Calculated properties

amorphous InGaZnO₄ cooled from the melt at 3 K/ps, O atom (neighbours Zn at 2.03 Å (which has 4 O), In at 2.12 Å (6 O), In at 2.26 Å (6 O), In at 2.42 Å (5 O); 3.22 Å from the defect) at interstitial H (charge -1; as H on metal; nearest metals In at 1.8 Å, Zn at 1.9 Å, Zn at 2.1 Å, Zn at 2.3 Å and In at 3.2 Å) by LAK on r2SCAN geometries (remark: such values missed their lab check; a learned potential made the glass; usually not the lowest form at this charge; includes a lasting rearrangement of the glass) -> quadrupole coupling C_Q of ¹⁷O 2.84 MHz, field-gradient asymmetry η 0.30
amorphous SiO₂ with 4.1 OH/nm², bis(cyclopentadienyl)cobalt adsorbed, A = 1.45 nm² per cell by rev-vdW-DF2//r2SCAN+rVV10 (remark: not checked against measurements; one patch of a glass that a learned potential made; the slab has a lower form) -> molecular adsorption energy (negative if bound) -0.81 eV